According to rev-vdW-DF2, hexafluoroacetylacetone (enol) adsorbed on bare Cu(111) (coverage 1.14 per nm², intact) has a minimum C-Cu distance between adsorbate C and surface Cu of 2.09 Å.